ωB97X-D3(BJ) gives the reactant complex of the gas-phase ligand exchange TaH3Cp2 + AlCl3 → TaH2Cp2Cl + AlHCl2 (singlet) an Al-H bond distance (bond that forms during the reaction) of 1.67 Å and a Mayer bond order for the aluminum–hydrogen bond established in the course of the reaction of 0.37.

ωB97X-D3(BJ) predicts that the bimolecular gas-phase exchange AlF3 + SiH(CH3)3 → AlHF2 + SiF(CH3)3 has a distance between the newly bonded Al and H atoms in the first product of 1.56 Å, a BO_Mayer(Al–H) of the new bond in product 1 of 0.97, a Hirshfeld stockholder charge on the first product's aluminum atom of 0.72 e, a newly formed Si–F bond distance in product 2 of 1.62 Å, a Si–F Mayer bond order in the second product (new bond) of 1.07 and a partial atomic charge of silicon in the second product (Hirshfeld method) of 0.45 e.